Mo2AgTmO8 (P4/nnc), spin-restricted
functional: DFT-r2SCAN
shear modulus: 31.5 GPa
Young modulus: 83.3 GPa